| Compound | Symmetry | Case | Theory | Remark | in-plane normal stress component parallel to [010] at the stress maximum (positive if tensile) [GPa] | in-plane normal stress σ ⊥ [010] at σ_max (+ for tension) [GPa] | Smallest ruthenium–ruthenium separation at maximum stress between atoms that were neighbours at zero strain [angstrom] | Length of the longest original Ru–Ru bond at the stress maximum [angstrom] | Smallest silicon–silicon separation at maximum stress between atoms that were neighbours at zero strain [angstrom] | Length of the longest original Si–Si bond at the stress maximum [angstrom] |
|---|---|---|---|---|---|---|---|---|---|---|
| RuSi | Pm-3m | in uniaxial strain normal to (100), lateral lattice held | r2SCAN meta-GGA | run without spin, though a magnetic state lies lower at the highest stress; past the first instability in r2SCAN | 29.9 | 29.9 | 2.91 | 4.14 | 2.91 | 4.14 |